Computed values

Task: estimate the GGA-PBEsol result for the V_Ga (q = 0) defect in NbMnCoGa (#216) (32-atom supercell, elemental reference states).
Answer: E_form 4.21 eV

Task: estimate the GGA-PBEsol result for the (110) facet of ordered Mg0.5Zn0.5Sc (#99) (d_slab = 6.6 Å).
Answer: E_surf 1.14 J/m²

Q: What does PET-OMAD-S (machine-learned potential) give for Ta7W (P-4m2)?
A: The polycrystalline transverse sound velocity is 1.968 km/s and the Debye temperature from elastic wave velocities is 252.7 K.

Task: estimate the rVV10 result for the O_i (q = 0) defect in ordered W0.25Mo0.75Se1.5Te0.5 (#44) (24-atom supercell, elemental reference states) (remark: doubtful: it relaxed to a cell whose proportions differ from the given one's by over 8%).
Answer: E_form 0.75 eV

Q: What does PET-OMat-S (machine-learned potential) give for ordered Cs0.25K0.75HfTe2 (#160)?
A: The bulk modulus B is 32 GPa.

Task: estimate the HSE result for the (110) facet of Co3Zn (#123) (d_slab = 3.6 Å) (remark: doubtful: the cells may be in different spin or electronic states, so their differences needn't come from the stated change).
Answer: total magnetic moment per atom 1.39 μB/atom

Task: estimate the HSE result for BaSrPdAg (#216).
Answer: computed bandgap 0.00 eV

Task: estimate the N12 result for ordered ScOCl0.5Br0.5 (#25) (remark: doubtful).
Answer: electron effective mass 1.80 m_0

Task: estimate the r²SCAN result for a neutral O vacancy (site 1 of 3) in Ni5O8 (C2/m) (26-atom cell) (remark: not the ground state).
Answer: total magnetization of the cell 7.927 μB and largest atomic spin magnetic moment 1.591 μB

Task: estimate the HSE result for Cs2MnF5 (#123) (remark: not the ground state; doubtful).
Answer: computed largest energy gap near the Fermi level 3.214 eV

Q: What does HSE give for the (010) surface of Sc3RhGaAl2Sn2 (Amm2) (17.9 Å film)?
A: The electronic DOS in a window of about ±0.2 eV centered on the Fermi energy is 0.277 states/eV per atom.

Q: What does GGA-PBEsol give for ordered Mg0.5Zn0.5SnP2O8 (#12)?
A: The electron effective mass is 0.48 m_0.

Task: estimate the r²SCAN result for RuCoZn6 (#25).
Answer: electronic DOS in a window of about ±0.4 eV centered on the Fermi energy 0.420 states/eV per atom

Q: What does GGA-PBEsol give for the O_i (q = 0) defect in B1 CdO (32-atom host supercell) (remark: doubtful: the average over energy may be far from the value at the Fermi level itself, and can even change the other way)?
A: The electronic DOS in a window of about ±0.4 eV centered on the Fermi energy is 0.259 states/eV per atom.

Task: estimate the r2SCAN+SOC result for La6In2C (#225).
Answer: electronic DOS in a window of about ±0.4 eV centered on the Fermi energy 0.920 states/eV per atom

Q: What does r²SCAN give for VSnO4 (#65)?
A: The bulk modulus B is 234 GPa.

Task: estimate the MACE-MPA-0 (machine-learned potential) result for ordered ZnAl0.5In0.5NO (#7).
Answer: volume 12.8 Å³/atom

Q: What does r2SCAN+rVV10 give for the C_i (q = 0) defect in Ti3Cu (#223) (32-atom host supercell)?
A: The electronic DOS in a window of about ±0.4 eV centered on the Fermi energy is 1.027 states/eV per atom.

Q: What does HSE give for the Cr_V defect (site 1 of 3) in TiV3O8 (#6) (site fraction 1/6)?
A: The computed electronic gap between occupied and empty levels is 2.160 eV, the total magnetization of the cell is 7 μB and the largest atomic spin magnetic moment is 2.719 μB.

Q: What does HISS+SOC give for Cs2PoCl2Br4 (#139)?
A: The computed bandgap is 2.78 eV.

Task: estimate the HSE12s result for the (11-20) facet of Cs2PdTeO6 (#164) (d_slab = 9.6 Å).
Answer: computed bandgap 3.59 eV

Task: estimate the r²SCAN result for the (100) facet of CuSn2 (#62) (d_slab = 8.0 Å).
Answer: computed bandgap 0.00 eV

Task: estimate the HSE result for the (110) facet of Zn3S2Se (#36) (d_slab = 7.6 Å).
Answer: ionization potential (IP) 6.75 eV

Q: What does GGA-PBEsol give for Ag5Sn (Cmmm)?
A: The volume is 17.6 Å³/atom.